First-principles data

| crystal | symmetry | system | method | result |
|---|---|---|---|---|
| YIrZn intermetallic | Cmcm, #63 | - | OFR2 | density of states N(E) averaged over approximately EF ± 0.4 eV 0.480 states/eV per atom |
| C1 Mo1 N2 Nb2 | P3m1, #156 | neutral C vacancy (VC), 24-atom cell | PBEsol | density of states N(E) averaged over approximately EF ± 0.4 eV 0.394 states/eV per atom |
| V3Si | C2 | Zn substituting for Si, 1 in 8 | PBEsol | density of states N(E) averaged over approximately EF ± 0.4 eV 0.939 states/eV per atom |
| Ti₇NbMo₂Ni₂ intermetallic | I4mm, #107 | - | r2SCAN+rVV10 | density of states N(E) averaged over approximately EF ± 0.4 eV 1.228 states/eV per atom; formation energy referenced to the P4/mmm phases of Ti₄MoNi and Nb₄MoNi 6.046 meV atom⁻¹ |
| In6ReO12 | R-3 | - | PBEsol | density of states N(E) averaged over approximately EF ± 0.4 eV 0.248 states/eV per atom; near-EF spin polarization 46.63 %; largest on-site spin moment 0.462 Bohr magnetons |
| Nb6PtAl | Pm-3 | - | r2SCAN+SOC | density of states N(E) averaged over approximately EF ± 0.4 eV 1.111 states/eV per atom |
| PtTe₂ (platinum telluride) | P-3m1, #164 | substitutional Sb on the Te site (SbTe), 1 in 18 | MS-PBEl | density of states N(E) averaged over approximately EF ± 0.4 eV 0.365 states/eV per atom |
| ScAg₈Zn₄ intermetallic | C2/m, #12 | neutral Zn on the Ag site (ZnAg) (14-fold site), 26-atom cell | r2SCAN+rVV10+SOC | density of states N(E) averaged over approximately EF ± 0.4 eV 0.412 states/eV per atom |
| Nb3Ir | Pm-3n | Li substituting for Ir, 1 in 8 | r2SCAN | density of states N(E) averaged over approximately EF ± 0.4 eV 0.729 states/eV per atom |
| Ca3Pd2 | R-3 | - | r2SCAN+D3(BJ) | density of states N(E) averaged over approximately EF ± 0.4 eV 0.405 states/eV per atom |
| 4Ha-TaSe₂ | - | - | r2SCAN+D3(BJ) | density of states N(E) averaged over approximately EF ± 0.4 eV 0.626 states/eV per atom |
| MoCoNi₂Si₅ (molybdenum cobalt nickel silicide) | I-4m2, #119 | - | MS-B86bl | density of states N(E) averaged over approximately EF ± 0.4 eV 0.413 states/eV per atom |
| B19 TiPt | Pmma, #51 | - | mBEEF | density of states N(E) averaged over approximately EF ± 0.4 eV 0.867 states/eV per atom |
| La₄In₂O (lanthanum indium oxide) | I4/mmm, #139 | - | HISS | density of states N(E) averaged over approximately EF ± 0.4 eV 0.521 states/eV per atom |
| Ba2NbSnO6 | Fm-3m | - | r2SCAN | density of states N(E) averaged over approximately EF ± 0.4 eV 0.202 states/eV per atom |
| Ca₂ZnGa₄Al₃ intermetallic | P-4m2, #115 | neutral Ga interstitial (Gaᵢ), 30-atom cell | HSE06 | density of states N(E) averaged over approximately EF ± 0.4 eV 0.215 states/eV per atom |